Computed values

GeC (germanium carbide) (#187) / AM05 (remark: doubtful: it includes the strain energy of another functional's geometry) / ΔEf: 0.84 eV/atom